Compound  Case  Functional  Remark  Result
interstitial hydrogen near the SiO2-on-Si0.5Ge0.5(001) interface, Si0.5Ge0.5 strained to Si  2.1 Å deep in Si0.5Ge0.5 from interface 1, bonded to 2 Si in the +1 charge state and to 1 Si in the -1 state  HSE06 hybrid DFT  one site in one model; a metastable level; includes a wider rearrangement of the stack; this method missed its lab check  transition level above valence band of Si0.5Ge0.5 (+1/0) 0.50 eV; transition level below conduction band of Si0.5Ge0.5 (+1/0) 0.24 eV; transition level above valence band of amorphous SiO2 (+1/0) 4.49 eV; transition level below conduction band of amorphous SiO2 (+1/0) 2.98 eV
interstitial H near the Si0.5Ge0.5/Si(001) heterointerface, Si0.5Ge0.5 coherent with the Si substrate  depth 6.8 Å in Si (interface 1), bonded to 2 Si in charge state +1 and to 1 Si in charge state -1  HISS  one site in one model; a metastable level in HSE06; the same calculation in HSE06 missed its lab check  transition level above valence band of Si0.5Ge0.5 (+1/0) 0.64 eV; transition level above valence band of Si0.5Ge0.5 (0/-1) 0.37 eV